C11b WSi2 with Cu substituted on Si sites at the (114)[1-10] symmetric tilt grain boundary (one solute per 0.82 nm² of boundary area) was studied in RPBE (remark: not checked against measurements), where its segregation energy at the most stable site, relative to a substitutional site in bulk WSi2 (negative = favorable segregation) equals -1.02 eV.